Calculated properties

Q: What does PW6B95-D3(BJ)//ωB97X-D3(BJ) give for the bimolecular gas-phase exchange InF3 + SiH(CH3)3 → InHF2 + SiF(CH3)3 (remark: not checked against measurements)?
A: The activation enthalpy at 298 K relative to the separated reactants on the singlet surface is -31.8 kJ mol⁻¹.

Task: estimate the HSE06-D3(BJ) on r²SCAN+rVV10 geometries result for a parallel bilayer of GaSe-type AlSe on SnS2 in AbC BccB stacking (sites lettered from the bottom, anions in capitals, strained to a common lattice) (remark: not checked against measurements).
Answer: out-of-plane potential difference (top minus bottom, in vacuum) 54.5 mV

Q: What does PBE0-D3(BJ)//ωB97X-D3(BJ) give for the reactant complex of the gas-phase abstraction Ru(cod)(CO)3 + NH2 → Ru(cyclo[CH2CH2CHCHCH2CHCHCH])(CO)3 + NH3 (doublet; cod: 1,5-cyclooctadiene) (remark: not checked against measurements)?
A: The enthalpy change from the free reactants at 298 K is -11.0 kJ mol⁻¹.

Task: estimate the HSE06 on r²SCAN geometries result for an O atom (bonded to 2 In and 1 Zn; 3.24 Å from the defect) at an O vacancy holding two H (charge 0; as two H on metals; the missing O was bonded to 2 In and 2 Zn; nearest metals Zn at 2.1 Å, In at 2.3 Å, In at 2.5 Å, In at 3.0 Å and Zn at 3.3 Å) in amorphous In-Zn mixed oxide with a molar In-to-Zn ratio of 2:1 (remark: such values missed their lab check; a learned potential made the glass; includes a lasting rearrangement of the glass).
Answer: nuclear quadrupole coupling constant C_Q of ¹⁷O 6.06 MHz

Q: What does PBEsol on rescaled r²SCAN geometries give for a freestanding (10-10) thin film (t = 1.84 nm) of Cu2Al3 (space group P-3m1) (16 atomic layers thick, Al-terminated top and bottom, current in the [1-210] direction at 300 K) (remark: not checked against measurements)?
A: The G_ball/W is 14.7 G₀/nm, the area-specific ballistic conductance G_bal/A is 0.616 ×10¹⁵ S/m², the (G_bal/A)/(G_bal/A)_bulk is 1.06 and the σ/σ_bulk (same constant τ) is 0.838.

Q: What does DD-RSH-CAM give for Pd on Mg's site in MgZn3Se4 (space group P-43m) (an ordered alloy) (remark: less sure for a partly filled d or f shell)?
A: The (0/+) charge transition level above the VBM is 0.71 eV, the (0/+) charge transition level below the CBM is 2.66 eV, the (−/0) charge transition level above the VBM is 1.74 eV and the (−/0) charge transition level below the CBM is 1.64 eV.

Task: estimate the DFT-LDA result for Mg-alloyed rock-salt SrO containing 2 Mg in place of Sr per 16 formula units (monoclinic Cm, one special quasirandom structure, stress-free, pseudocubic axes a ≤ b ≤ c) (remark: the same calculation in r2SCAN+rVV10 missed its lab check).
Answer: ω_soft (E ∥ a) 59 cm⁻¹, polar soft-mode frequency ω_SM along b 224 cm⁻¹, soft-mode frequency along the c axis 224 cm⁻¹, fraction of the a-axis ionic permittivity due to the soft mode 0.50, fraction of the b-axis ionic permittivity due to the soft mode 0.14 and soft-mode dielectric strength normalised to the sum over all polar phonons (E ∥ c) 0.14

Task: estimate the r²SCAN ΔSCF on r²SCAN+rVV10 geometries result for a surface Hf atom (bonded to 7 O; 2.0 Å below the adsorbate-free surface's top heavy atom) beside intact adsorbed Hf(NEtMe)4 on hydroxylated m-HfO2(-111) with 2.3 terminal OH, 2.3 bridging OH and 2.3 H2O per nm² (adsorbed at an areal density of 0.76/nm²) (remark: its lab check passed, but had no case like this; at best metastable, as a reacted form is lower; a bond of the surface opens; less sure for a transition metal in a compound).
Answer: ΔBE(Hf 4f7/2) vs. the substrate peak 0.23 eV, ΔBE_initial(Hf 4f7/2) vs. substrate peak 0.13 eV and final-state component of the Hf 4f7/2 CLS (referenced to the substrate line) 0.10 eV

Task: estimate the DFT (PBEsol) result for the band of the O-H stretch of hydrogen-bonded OH bonded to Ga and In (one mode per cell) at the reacting site before the step O-AlCl2* + H2O → O-AlCl(OH)* + HCl (earlier: AlCl3 monomer binds at O-H and loses Cl as HCl) on amorphous InGaZnO4 with 6.9 OH/nm² (1.2 nm² surface cell) (remark: not checked against measurements; one small patch, and a learned potential made the glass).
Answer: IR band intensity per simulation cell (electric field along the surface normal) 15 km/mol

Q: What does r²SCAN+rVV10 give for the reaction Zn-O-H* + SiH(NMe2)3 → Zn-O-SiH(NMe2)2* + HNMe2 (next cycle's ligand exchange; following O-H* + ZnMe2 → O-ZnMe* + CH4 and then O-ZnMe* + H2O → O-Zn(OH)* + CH4; the grafted Zn is bonded to one O and one OH of the surface) on α-cristobalite SiO2(101) at a hydroxyl coverage of 4.9 nm⁻² (one OH per silanol Si) (cell area 1.63 nm²) (remark: the reference surface relaxed to a lower form; charges from the smooth valence density)?
A: The transition-state Bader charge of the reacting oxygen atom is -1.31 e, the transition-state Bader charge of the reacting hydrogen atom is 0.52 e, the transition-state Bader charge of the reacting silicon atom is 2.93 e and the transition-state Bader charge of the reacting nitrogen atom is -1.41 e.

Task: estimate the ωB97X-D3(BJ) result for the product complex for the gas-phase protonolysis reaction InCl2I + HI → InClI2 + HCl (multiplicity = 1).
Answer: entropy difference ΔS vs. free reactants (298 K, 1 bar) -127.0 J/(mol K) and Hirshfeld partial charge summed over the first reactant's atoms 0.00 e

Task: estimate the DFT (r2SCAN) result for Cu-doped Σ3 (111)[1-10] symmetric tilt grain boundary in bcc Mo (solute on the Mo site 1.9 Å away from the interface plane, boundary area of 0.69 nm² per solute atom) (remark: this method missed its lab check).
Answer: E_seg relative to a substitutional site in bulk Mo (negative if bound) -0.23 eV